| compound | space group | method | result |
|---|---|---|---|
| monoclinic Y₅ZrN₆ | C2/m, #12 | r2SCAN | net magnetic moment μ 0.00 μB per atom |
| Mg17Si12 | I-43m | r2SCAN | bulk modulus K 50 GPa |
| Heusler MgNi₂Sn(110) surface | - | RPBE | RPBE adsorption energy of H -0.45 eV |
| MgAl2Te4 | Pc | r2SCAN+rVV10 | net magnetic moment μ 0.00 μB per atom |